Calculated properties

crystal & space group & system & experiment & functional & result \\
\hline
NaTi$_7$V$_7$O$_{24}$(SO$_4$) & P1 & - & - & r2SCAN+U & atomic volume 12.3 Å^3/atom \\
AgInHfS$_4$ & P2/m & - & - & r2SCAN+rVV10 & theoretical density 5.66 g/cm³; decomposition energy (negative if stable) 57 meV atom⁻¹; cohesive energy E$_c$ 4.57 eV atom⁻¹ \\
CuGa3V4O16 & P2/m & - & - & r2SCAN+U & largest atomic magnetic moment 1.02 Bohr magnetons; saturation magnetization 0.00 T; E(lowest non-FM order) − E(FM) -10 meV per magnetic atom \\
Cd2Al2O5 & Cc & gap: HSE06, wavelength: 589, thickness: 500 & - & DFT (r2SCAN) & theoretical Kane energy E$_P$ of the lowest direct interband transition 0.00 eV \\
anti-K2NiF4-type Ca$_4$As$_2$O & - & (1 1 0) surface plane & - & DFT (r2SCAN) & surface energy per unit area 0.81 J/m2 \\
GeOs$_4$Te$_7$ & R3 & (02-21) surface plane & - & DFT (r2SCAN) & surface energy per unit area 0.99 J/m2 \\
TaNbC$_2$ & I4$_1$/amd & isolated O impurity & - & DFT (r2SCAN) & solution energy of O on the C site -3.13 eV; C-site substitutional solution enthalpy of O at solute saturation 0.74 eV; volume change per O atom substituting for C 1.5 Å³ \\
Ruddlesden-Popper Sr$_3$Fe$_2$O$_6$ & - & - & linear thermal expansion coefficient 20 10⁻⁶/K (Ruddlesden-Popper, 298 to 1173 K, oxygen-excess) & r2SCAN+U & r2SCAN+U full-QHA orientation-averaged linear expansion coefficient α$_L$(300 K) 12.6 ×10⁻⁶ K⁻¹; absolute ratio of negative- to positive-Grüneisen mode contributions to thermal expansion at 300 K, calculated with r²SCAN+U 0.00 % \\
Mo20FeSi42 & P2 & - & - & DFT (r2SCAN) & theoretical density 6.27 g/cm³; decomposition energy (negative if stable) 49 meV atom⁻¹; cohesive energy E$_c$ 5.39 eV atom⁻¹ \\
Fe$_2$IrAl$_2$ & I4/mmm & - & - & DFT (r2SCAN) & E$_{form}$ -0.54 eV atom⁻¹ \\
Hf$_2$Si$_2$Te$_3$S$_4$ & P-1 & - & - & hybrid DFT (HSE06) & theoretical min. direct gap 0.69 eV; theoretical band gap including spin-orbit coupling 0.53 eV \\
Sn$_5$Ge$_3$O$_{12}$ & R-3 & - & - & evGW0 from r2SCAN & smallest direct gap from eigenvalue self-consistent GW0 4.90 eV \\
CuTcO$_4$ & Cmcm & - & - & r2SCAN+U+rVV10 & E$_{form}$ -1.33 eV atom⁻¹ \\
beta-calcium nitride & - & neutral N monovacancy (V$_\text{N}$), N-rich & - & DFT (r2SCAN) & formation energy E$_f$ 2.44 eV \\
Zr$_4$TaMoC$_2$N$_2$ & Pmma & - & - & DFT (r2SCAN) & theoretical density 8.46 g/cm³; decomposition energy (negative if stable) 70 meV atom⁻¹; cohesive energy E$_c$ 7.31 eV atom⁻¹; DOS at the Fermi level 0.29 per eV per atom \\
Ca3Ni2V(P2O7)3 & P-1 & - & - & r2SCAN+U & atomic volume 11.4 Å^3/atom \\